amorphous SiO2 with 4.1 Si-CH3 per nm², etch step (*O)3Si(CH3) + HCl(g) → (*O)3SiCl + CH4(g) (HCl replacing CH3), at the Si that starts bonded to O at 1.61, O at 1.64, O at 1.66 and C at 1.84 Å, whose 1.84 Å bond breaks, 1.45 nm² cell by rev-vdW-DF2//r²SCAN+rVV10 (remark: not checked against measurements; one patch of a glass that a learned potential made; one site of one small amorphous model) -> adsorption energy before reaction (negative if bound) -0.37 eV
clean silicon (001) 2×1 surface under an equibiaxial in-plane strain of −1.5%, reaction SiH2Cl2(g) → SiHCl2* + H* (dissociative adsorption) at the two atoms of one dimer (bare Si and bare Si), 2.29 nm² cell by HSE06-D3(BJ)//r²SCAN+rVV10 (remark: not checked against measurements) -> adsorption energy before reaction (negative if bound) -0.64 eV, reaction energy (from the separated reactants to the product) -2.49 eV